Simulation summary

When monoclinic C₆H₁₀Cl₄N₂Pt (No. 14) is calculated with r²SCAN+rVV10 shifted to the HSE06 gap, the refractive index for 589 nm light polarised at an angle of 32° to the a-axis is 1.81, the nb(589 nm) is 1.87 and the refractive index n for 589 nm light polarised at 18° to the c axis is 1.89.
We ran r²SCAN+rVV10 shifted to the HSE06 gap on Mg2GeSe4 (I-42m) and found that its n(E ⊥ c) at 589 nm is 2.47 and its RI at 589 nm (along c) is 2.38.